Computed values

* MoO2Cl2* → MoOCl2* + O* on Mo(110) precovered with 6.2 O/nm², slab cell with a surface area of 1.12 nm²: harmonic transition-state theory on optB88-vdW//rev-vdW-DF2 (remark: the same calculation in rev-vdW-DF2 missed its lab check on clean surfaces' barriers; the layer rearranges into a higher form than its reference, and a lower one may exist) log10 of the reactive sticking coefficient at 300 °C, neglecting site blocking by the layer 0.0
* the reaction HCOOH* → HCO* + OH* on Ru(10-15) precovered with 0.6 cymene per nm², 1.69 nm² cell, cymene: p-cymene: harmonic transition-state theory on optB88-vdW//rev-vdW-DF2 (remark: the same calculation in rev-vdW-DF2 missed its lab check on clean surfaces' barriers; the search may have missed a lower arrangement of the layer; any barrier to entering the layer is left out) log10 of the reactive sticking coefficient at 300 °C, neglecting site blocking by the layer 0.0
* reaction Rh(acac)(cod)* → Rh(cyclo[CH2CH2CHCHCH2CHCHCH])(acac)* + H* on Rh(111) precovered with 5.7 NH per nm², 1.57 nm² cell, acac: acetylacetonate, cod: 1,5-cyclooctadiene: harmonic transition-state theory on RPBE//rev-vdW-DF2 (remark: may be too fast, as any rise to the separated fragments isn't counted) log10 of the reactive sticking coefficient at 300 °C, neglecting site blocking by the layer -43.4